DFT results

r2SCAN run on Ho3Au3Sb4 (I-43d) finished: root-mean-square displacement of Ho along one axis at 0 K = 0.036 Å, root-mean-square displacement of Au along one axis at 0 K = 0.035 Å, root-mean-square displacement of Sb along one axis at 0 K = 0.036 Å
r2SCAN+U run on CaNi2TeO6 (No. 146) finished: root-mean-square displacement of Ca along one axis at 0 K = 0.045 Å, root-mean-square displacement of Ni along one axis at 0 K = 0.040 Å, root-mean-square displacement of Te along one axis at 0 K = 0.028 Å, root-mean-square displacement of O along one axis at 0 K = 0.054 Å
r2SCAN run on half-Heusler TiNiSb finished: root-mean-square displacement of Ti along one axis at 0 K = 0.045 Å, root-mean-square displacement of Ni along one axis at 0 K = 0.044 Å, root-mean-square displacement of Sb along one axis at 0 K = 0.034 Å
r2SCAN run on davidlloydite (Zn3(AsO4)2·4H2O) finished: root-mean-square displacement of Zn along one axis at 0 K = 0.046 Å, root-mean-square displacement of H along one axis at 0 K = 0.137 Å, root-mean-square displacement of As along one axis at 0 K = 0.037 Å, root-mean-square displacement of O along one axis at 0 K = 0.064 Å